* MnO4Ti in Cmmm, temperature: 300: r2SCAN+U share of the heat-carrying phonons' scattering that is by four-phonon collisions at 300 K by the Boltzmann equation in r2SCAN+U 6.1 %, free path beyond which half of the heat is carried at 300 K by the Boltzmann equation in r2SCAN+U 41.2 nm
* Ca3Gd4NaNbO28Ta4Ti3 in P2/m, gap: own, wavelength: 193, period: 100, width: 30, height: 150: r2SCAN, with independent particles film's refractive index n at 193 nm 2.05, film's extinction coefficient k at 193 nm 0.91
* O5SeW in P2_1/c: r2SCAN+D4 static permittivity 20
* BiHfTi2O8 in P-42m, gap: G0W0: the Bethe-Salpeter equation (on r2SCAN's bands) binding energy of the lowest singlet exciton by the Bethe-Salpeter equation 0.384 eV, separation of the first bright exciton from the lowest singlet 0.000 meV, separation of the lowest singlet from the first that isn't dark 0.000 meV, total oscillator strength of the first bright exciton 0.59 per nm³, best-polarised oscillator strength of the first bright exciton 0.9 per nm³, height of the lowest singlet exciton above the lowest triplet 75.9 meV
* Ag4BaMg in Cmmm: DFT-r2SCAN volume 23 Å³ per atom
* B7C13Ca3 in Pmm2: DFT-r2SCAN shear modulus 73 GPa, Young's modulus 187 GPa
* Cl2Mn in Fd-3m, temperature: 300: r2SCAN+U+rVV10 (remark: without scattering by spins) lattice thermal conductivity in its best direction at 300 K by the Boltzmann equation in r2SCAN+U 2.76 W/(m K), mean lattice thermal conductivity with one isotope of each element at 300 K by the Boltzmann equation in r2SCAN+U 2.78 W/(m K), lattice thermal conductivity along a at 300 K by the Boltzmann equation in r2SCAN+U 2.76 W/(m K), lattice thermal conductivity along b at 300 K by the Boltzmann equation in r2SCAN+U 2.76 W/(m K), lattice thermal conductivity along c at 300 K by the Boltzmann equation in r2SCAN+U 2.76 W/(m K)
* cubic perovskite SrTaO3 in Pm-3m, (210) surface: DFT-r2SCAN surface energy 1.2 J/m²
* AlBi2Ga2InSb2 in R3m: DFT-r2SCAN density 6.09 g/cm³, energy above competing phases 21 meV/atom, cohesive energy 2.79 eV/atom, states at Fermi level 0.01 per eV per atom
* Ba2BiCdO6 in R-3, (10-11) surface: DFT-r2SCAN surface energy 0.5 J/m²
* ErMgHg2 in Fm-3m, (331) surface: DFT (LDA) work function 4.1 eV
* Hf2SiN4 in Fd-3m, (310) surface: DFT-r2SCAN surface energy 1.4 J/m²
* AsCdGeP in I2_12_12_1, temperature: 300: DFT-HSE06 lattice thermal conductivity in its best direction at 300 K by the Boltzmann equation in HSE06 9.71 W/(m K), mean lattice thermal conductivity with one isotope of each element at 300 K by the Boltzmann equation in HSE06 9.49 W/(m K), share of the heat-carrying phonons' scattering that is by four-phonon collisions at 300 K by the Boltzmann equation in HSE06 10.7 %, free path beyond which half of the heat is carried at 300 K by the Boltzmann equation in HSE06 289.9 nm, lattice thermal conductivity along a at 300 K by the Boltzmann equation in HSE06 9.43 W/(m K), lattice thermal conductivity along b at 300 K by the Boltzmann equation in HSE06 9.71 W/(m K)
* Br4CsSc in P2_1/c: DFT-HSE06 energy of formation -2.0 eV per atom
* ZrO2 in Pca21: Boltzmann equation in r2SCAN share of the lattice thermal conductivity that is tunnelling between modes in r2SCAN at 300 K 6.00 %, ratio of the best direction's lattice thermal conductivity to the worst's at 300 K by the Boltzmann equation in r2SCAN 1.25, lattice thermal conductivity in its worst direction at 300 K by the Boltzmann equation in r2SCAN 7.78 W/(m K), mean width of the phonons, as a share of their frequency, in r2SCAN at 300 K 1.9 %, mean lattice thermal conductivity at 300 K by the Boltzmann equation in r2SCAN 8.57 W/(m K) [measured: ZrO2 (phase not stated): thermal conductivity 1.97 W/(m K) (crucible material)]
* As6Si12W in P-1: DFT-r2SCAN density 3.92 g/cm³, energy above competing phases 340 meV/atom, cohesive energy 4.06 eV/atom, states at Fermi level 0.21 per eV per atom